First-principles data

HSE06 predicts that HgBF4 (C2/m) has a theoretical E_g of 3.85 eV.
HSE06 gives trigonal GeSbTe (P3m1) a theoretical E_g of 0.24 eV.